Calculated properties

trigonal Zr3RuAl3Ge2 (space group P31m, #157) was studied in MS2, where its DOS within ~0.4 eV of E_F equals 0.520 states/eV per atom.
FePtNi (space group P4mm) was studied in optB86b-vdW, where its DOS within ~0.4 eV of E_F equals 1.232 states/eV per atom, its spin polarization near the Fermi level equals -33.57 % and its largest single-site spin moment (m_max) equals 2.795 Bohr magnetons.
Within MN15-L, tetragonal BaPtSi3 (space group I4mm, #107) is found to have a DOS within ~0.4 eV of E_F of 0.316 states/eV per atom.
Ba2MnO4 (space group I4/mmm) was studied in DFT (PBEsol) (remark: not the ground state), where its DOS within ~0.4 eV of E_F equals 0.227 states/eV per atom, its spin polarization near the Fermi level equals 93.65 % and its largest single-site spin moment (m_max) equals 2.476 Bohr magnetons.
Within DFT (PBEsol), a neutral Zr-site vacancy (site 1 of 2) in trigonal ZrTiN2 (space group P-3m1, #164) (simulation box of 48 atoms) is found to have a DOS within ~0.4 eV of E_F of 0.345 states/eV per atom.
Within DFT (LDA), a Ni dopant on a Co site in trigonal ScCo2ZnGe2 (space group P-3m1, #164) (1/12 substitution) is found to have a DOS within ~0.4 eV of E_F of 0.673 states/eV per atom.
A neutral Ba vacancy in Ba2Au4GaGe3 (space group P-4m2) (30-atom cell) was studied in r2SCAN+SOC (remark: doubtful: the average over energy may be far from the value at the Fermi level itself, and can even change the other way), where its DOS within ~0.4 eV of E_F equals 0.468 states/eV per atom.
monoclinic ZrTaC (space group P2/m, #10) was studied in DFT (LDA), where its DOS within ~0.4 eV of E_F equals 0.677 states/eV per atom.
Within DFT (r2SCAN), a Nb dopant on a Ti site in tetragonal TiRuPtAl (space group P4mm, #99) (1/8 substitution) is found to have a DOS within ~0.4 eV of E_F of 0.592 states/eV per atom.
Within HISS, tetragonal Ru2CoAl3 (space group P4/mmm, #123) is found to have a DOS within ~0.4 eV of E_F of 0.355 states/eV per atom.
Mg6ZnGa2 (space group P-62m) was studied in DFT (PBEsol), where its DOS within ~0.4 eV of E_F equals 0.386 states/eV per atom.
Within DFT (r2SCAN), a Sn dopant on a Ta site (site 2 of 2) in triclinic Ta3Ti2VC6 (space group P-1, #2) (1/6 substitution) is found to have a DOS within ~0.4 eV of E_F of 0.381 states/eV per atom.
monoclinic Mg6Ir4ZnCdSi4 (space group Cm, #8) was studied in DFT (PBEsol), where its DOS within ~0.4 eV of E_F equals 0.226 states/eV per atom and its ΔH_mix relative to Mg3Ir2ZnSi2 (P3m1) and Mg3Ir2CdSi2 (P3m1) equals 2.999 meV/atom.
trigonal SrLaCu2Sb2 (space group P-3m1, #164) was studied in TM, where its DOS within ~0.4 eV of E_F equals 0.402 states/eV per atom.
A Pb dopant on an Al site (next to 6 Al and 8 Ru) in orthorhombic Ru3CuAl4 (space group Pmmm, #47) (1/16 substitution) was studied in HSEsol, where its DOS within ~0.4 eV of E_F equals 0.175 states/eV per atom.
Within HISS, trigonal Ti5Ni7 (space group P-3m1, #164) is found to have a DOS within ~0.4 eV of E_F of 0.742 states/eV per atom.
YPd2Si (space group P63/mmc) was studied in DFT (PBEsol), where its DOS within ~0.4 eV of E_F equals 0.494 states/eV per atom.
Within vdW-DF3-opt1, rhombohedral In2S (space group R-3m, #166) is found to have a DOS within ~0.4 eV of E_F of 0.331 states/eV per atom.
A Cd dopant on an Al site in rhombohedral CrFeCo4Al2 (space group R-3m, #166) (Cd doping level: 25%) was studied in DFT (PBEsol) (remark: doubtful), where its DOS within ~0.4 eV of E_F equals 0.786 states/eV per atom, its spin polarization near the Fermi level equals 49.49 %, its total spin magnetic moment of the cell equals 15.19 Bohr magnetons and its largest single-site spin moment (m_max) equals 2.683 Bohr magnetons.
Within GAM, a neutral Pt vacancy (next to 4 Co and 8 Cu) in Co3Pt2Cu3 (space group Pmmm) (32-atom cell) is found to have a DOS within ~0.4 eV of E_F of 1.132 states/eV per atom, a spin polarization near the Fermi level of -77.58 %, a total spin magnetic moment of the cell of 25.14 Bohr magnetons and a largest single-site spin moment (m_max) of 1.954 Bohr magnetons.
Within DFT (PBEsol), PuOsB4 (space group Cmmm) (remark: not the ground state) is found to have a DOS within ~0.4 eV of E_F of 0.850 states/eV per atom, a spin polarization near the Fermi level of 71.57 % and a largest single-site spin moment (m_max) of 4.129 Bohr magnetons.
Within DFT (PBEsol), an In dopant on an Ir site in tetragonal IrCoGe4 (space group P4/mmm, #123) (1/4 substitution) is found to have a DOS within ~0.4 eV of E_F of 0.412 states/eV per atom.
Zr substituting for Ti in Ti2Ni3Si4 (space group P21/c) (1 in 8) was studied in hybrid DFT (HSE06), where its DOS within ~0.4 eV of E_F equals 0.312 states/eV per atom.
Within HISS, a Li dopant on a Pd site in trigonal Y3PdAg2 (space group P-3m1, #164) (1/6 substitution) is found to have a DOS within ~0.4 eV of E_F of 0.549 states/eV per atom.